Formula, Case, Method, Shortest adsorbate–surface S–O distance [Å], Shortest donor-H-to-acceptor distance in O-H···S hydrogen bonds from the surface [Å]
atomic S on the hydroxylated monoclinic ZrO₂(1̄11) surface carrying 4.5 bridging OH groups per nm², surface coverage 0.75 /nm², r²SCAN+rVV10, 1.74, 2.41